First-principles data

We ran PBE0-D3(BJ)//ωB97X-D3(BJ) on gaseous AsCl2(OiPr) (name: dichloro(isopropoxy)arsine) (remark: not checked against measurements) and found that its VIE is 10.29 eV, its adiabatic EA is 1.36 eV and its vertical photodetachment energy of the anion is 3.40 eV.

When an O atom (bonded to 2 In and 1 Ga; 3.00 Å from the defect) at an O vacancy (charge 0; the missing O was bonded to 2 In and 1 Ga; nearest metals In at 1.6 Å, Ga at 1.6 Å, In at 2.3 Å, In at 3.2 Å and Ga at 3.5 Å) in amorphous InGaO_x (In/Ga = 3/1) is calculated with r2SCAN meta-GGA (remark: not checked against measurements; a learned potential made the glass; with the core hole its sign may differ), the initial-state O 1s core-level shift (CLS) from the mean O binding energy in the defect-free film is -0.05 eV and the O 1s binding energy shift without final-state effects, relative to the same atom in the absence of the defect is 0.02 eV.

We ran ωB97M-V//ωB97X-D3(BJ) on gaseous NiF(iPr-amd) (name: (N,N'-diisopropylacetamidinato)fluoronickel) (remark: not checked against measurements; a ground state's spin is unsure) and found that its ionization energy (adiabatic) is 7.60 eV.

When the reaction Si-H + HBr → Si-Br + H2 of one molecule with one Si-H bond in hydrogenated a-SiC containing 42 atom % H (Si₄₀C₄₄H₆₀ supercell) (local environment of one 1.49 Å bond selected for an energetically low transition state: target Si linked to 1 H and 3 C, outgoing H to 1 Si) is calculated with r2SCAN+rVV10 (remark: the glass is a bond-switching model), the ZPVE contribution to the reactant-complex energy (w.r.t. the infinitely separated molecule and glass) is 0.04 eV, the zero-point energy (ZPE) contribution to the transition state energy, referenced to the isolated molecule and the empty glass is 0.01 eV and the zero-point vibrational energy correction to ΔE_rxn (from the separated molecule and glass, by-product taken out to the gas phase) is -0.09 eV.